Calculated properties

* amorphous SiO2 with 4.1 OH per nm², tetrakis(dimethylamido)hafnium adsorbed on a full inhibitor layer of butylphosphonic acid (bound by BuPO3H2 + OH* → PC4H10O3* + H2O; 3.4 per nm²), less one molecule per cell,, 1.45 nm² cell, gas at 10 Pa: transition-state theory on HSE06-D3(BJ)//r2SCAN+rVV10 (remark: not checked against measurements; one patch of a glass that a learned potential made; the slab has a lower form; with estimated vibrations) log10(equilibrium coverage) of the molecularly adsorbed species at 250 °C, as a fraction of sites and with reactions neglected -6.0
* clean (110) surface of molybdenum, MoOCl4 adsorbed on a full inhibitor layer of pyridine (bound by pyridine → C5H4N* + ½ H2; 4.6 per nm²), 1.54 nm² periodic slab, gas held at 10 Pa: transition-state theory on optB88-vdW//r2SCAN+rVV10 (remark: not checked against measurements; each molecule is taken to wait as the bound ion; the adsorbed precursor is ionized, so this holds only at about one per cell; with estimated vibrations) log10(equilibrium coverage) of the molecularly adsorbed species at 400 °C, as a fraction of sites and with reactions neglected 0.0
* amorphous Si3N4 with 4.3 NH2 and 4.3 NH per nm², H2 adsorbed on a full inhibitor layer of benzotriazole (bound by benzotriazole + NH2* → C6H4N3* + NH3; 3.4 per nm²), 1.16 nm² cell, gas at 10 Pa: transition-state theory on ωB97M-V//r2SCAN+rVV10 (remark: r2SCAN+rVV10 missed its lab check on layers' densities and losses; one patch of a glass that a learned potential made; the slab has a lower form) log10(equilibrium coverage) of the molecularly adsorbed species at 250 °C, as a fraction of sites and with reactions neglected -6.9
* clean (0001) surface of ruthenium, tetrakis(ethylmethylamido)hafnium adsorbed on a full inhibitor layer of aniline (bound by aniline → C6H6N* + ½ H2; 1.9 per nm²), 1.57 nm² periodic slab, gas held at 10 Pa: transition-state theory on rev-vdW-DF2//r2SCAN+rVV10 (remark: not checked against measurements; with estimated vibrations) log10(equilibrium coverage) of the molecularly adsorbed species at 250 °C, as a fraction of sites and with reactions neglected -7.8